{"formula": "FePt3Ni12", "sg": "I4/mmm, #139", "case": "neutral Ni-on-Pt antisite (site 1 of 2), vs. pure elements, 32 atoms/cell", "xc": "r²SCAN", "formation energy [eV]": 0.58}
{"formula": "Sr3SeF3", "sg": "R-3, #148", "case": "neutral F vacancy defect, vs. pure elements, 28 atoms/cell", "xc": "r²SCAN", "formation energy [eV]": 6.48}
{"formula": "BaLa5S8", "sg": "I-4, #82", "case": "neutral La vacancy defect (site 1 of 2), vs. pure elements, 28 atoms/cell", "xc": "GGA-PBEsol", "remark": "doubtful: the cell, or its vacuum, may be too small for this result", "formation energy [eV]": 4.52}
{"formula": "MoVS3Se", "sg": "Pmm2, #25", "case": "neutral S-on-Se antisite, vs. pure elements, 24 atoms/cell", "xc": "DFT-LDA", "remark": "doubtful: it includes the strain energy of another functional's geometry", "formation energy [eV]": -0.48}
{"formula": "Pd9AgSn2", "sg": "P4/mmm", "case": "neutral C interstitial, 24-atom cell, from the pure elements", "xc": "optPBE-vdW", "remark": "doubtful: it includes the strain energy of another functional's geometry", "formation energy [eV]": 1.78}
{"formula": "La3Y2Sn3", "sg": "P6_3/mcm, #193", "case": "neutral Y vacancy defect, vs. pure elements, 32 atoms/cell", "xc": "HSE", "remark": "doubtful: it includes the strain energy of another functional's geometry", "formation energy [eV]": 2.03}
{"formula": "HfPt6Cu", "sg": "P4/mmm", "case": "neutral Pt-on-Cu antisite, 32-atom cell, from the pure elements", "xc": "r²SCAN+SOC", "formation energy [eV]": 0.64}
{"formula": "Ti2Ta2Co", "sg": "I4/mmm, #139", "case": "neutral Ta vacancy defect, vs. pure elements, 25 atoms/cell", "xc": "r²SCAN", "remark": "doubtful", "formation energy [eV]": 2.05}